Calculated properties

## ScZrCoZn intermetallic (F-43m)
WC results
density of states N(E) averaged over approximately EF ± 0.4 eV: 0.808 states/eV per atom

## In4Sn5 (I4/mmm), neutral In vacancy, 27-atom cell
GGA-PBEsol results
density of states N(E) averaged over approximately EF ± 0.4 eV: 0.474 states/eV per atom

## YPtAl intermetallic (Pnma), (010) face, 6.6 Å slab
GGA-PBEsol results
density of states N(E) averaged over approximately EF ± 0.2 eV: 0.855 states/eV per atom

## rutile chromium(IV) oxide(100) (P42/mnm), 4.4 Å slab
r²SCAN results
surface energy γ: 1.2 J/m2

## dirhodium trioxide(II), (010) face, 10.3 Å slab
r²SCAN results
mean NN distance: 1.983 Å
vertical distance between the film's topmost and bottommost nuclei: 9.636 Å
min. internuclear distance: 1.867 Å

## ordered ZnSe0.75Te0.25 (Amm2), neutral Zn-site vacancy (VZn) (next to 2 Se and 2 Te), 32-atom supercell, referenced to the pure elements
vdW-DF results
remark: doubtful: it includes the strain energy of another functional's geometry
formation energy E_f: 1.6 eV

## Ni2AgSn (Ama2), (010) surface, 9.6 Å film
PET-OMat-S (machine-learned potential) results
surface energy γ: 0.9 J/m2

## BeSeO (P213)
DFT-LDA results
remark: doubtful: it includes the strain energy of another functional's geometry
enthalpy of formation: -0.9 eV per atom

## Cu2CdSnS2Se2 (Fmm2), Cl atom occupying a Se lattice site (ClSe), substitution level 1/8
PET-OMat-S (machine-learned potential) results
substitution energy: -0.3 eV

## Zr2Ta3Si4 (P21/c), (010) surface, 13.6 Å film
HSE results
calculated energy band gap: 0.0 eV

## La4Ti3O12 (R-3), Hf substituting for Ti (site 2 of 2), 1 in 6
r2SCAN+D3(BJ)-ATM results
substitution energy: -0.6 eV

## radium palladium oxide (RaPdO3) (P63mc), neutral O-site vacancy (VO), 30-atom simulation cell
DFT-LDA results
remark: doubtful
calculated widest DOS gap near the Fermi level EF: 0.626 eV

## tantalum titanium carbide (TaTi2C3) (P-3m1), N atom occupying a C lattice site (NC) (next to 3 Ta and 3 Ti), substitution level 1/12
GGA-PBEsol results
density of states N(E) averaged over approximately EF ± 0.4 eV: 0.267 states/eV per atom

## monoclinic caustic soda, Mg atom occupying a Na lattice site (MgNa), substitution level 1/8
WC results
remark: doubtful
M_tot per cell: 0.125 μB
maximum atom-resolved spin moment: 0.001 μB

## lead tin selenide (Pb3SnSe4), (110) film, roughly 12 Å in thickness, a {100} face of the cubic parent, outermost tin substituted with zinc
r²SCAN results
CBM depth below vacuum: 3.4 eV

## magnesium gallium aluminum oxide (Mg2GaAl3O8) (R3m), F atom occupying an O lattice site (FO) (next to 3 Al and 1 Mg), substitution level 1/32
r²SCAN results
a-axis lattice constant: 5.749 Å
c: 14.27 Å
average distance from the dopant site to its 4 nearest neighbors: 2.110 Å
volumetric strain based on volume per atom: 1.683 %

## niobium sulfide (Nb2S) (P4/nmm)
MS-PBEl results
density of states N(E) averaged over approximately EF ± 0.4 eV: 0.567 states/eV per atom

## PdSeS (P3m1), P atom occupying a S lattice site (PS), substitution level 1/9
TASK results
density of states N(E) averaged over approximately EF ± 0.4 eV: 0.321 states/eV per atom

## CdIn2O4 (I41/amd), H substituting for O, 1 in 16
r²SCAN results
a-axis lattice constant: 6.547 Å
c: 9.279 Å
average distance from the dopant site to its 4 nearest neighbors: 2.316 Å
volumetric strain based on volume per atom: 1.319 %

## Ag2CuSn (P4/mmm), neutral Cu vacancy, 32-atom cell, from the pure elements
r²SCAN results
formation energy E_f: 0.0 eV

## B2 ruthenium monoaluminide (Pm-3m), Re atom occupying an Al lattice site (ReAl), substitution level 1/16
r2SCAN+SOC results
density of states N(E) averaged over approximately EF ± 0.4 eV: 0.646 states/eV per atom

## NaCl-type gadolinium monophosphide(110), 10.0 Å slab
GGA-PBEsol results
mean NN distance: 2.775 Å
vertical distance between the film's topmost and bottommost nuclei: 8.030 Å
min. internuclear distance: 2.717 Å

## W3Pt (Pm-3n)
HSE results
remark: doubtful: it includes the strain energy of another functional's geometry
enthalpy of formation: 0.1 eV per atom

## Ti2MoAu (P4/mmm), (110) surface, 11.3 Å film
HSE results
remark: doubtful: it includes the strain energy of another functional's geometry
surface energy γ: 2.1 J/m2